Computed values

Calculations on a neutral Ga-on-Al antisite (next to 1 As and 3 Sb) in Ga2Al2AsSb3 in P1 (32-atom cell) with HSEsol yield a computed largest eigenvalue gap in the neighborhood of the Fermi level of 0.968 eV and a computed gap between the highest occupied and lowest unoccupied levels of 0.968 eV.
Calculations on neutral antisite As on the P sublattice in CdSiAsP in I212121 (32-atom cell) with HSE12 yield a computed largest eigenvalue gap in the neighborhood of the Fermi level of 2.046 eV and a computed gap between the highest occupied and lowest unoccupied levels of 2.046 eV.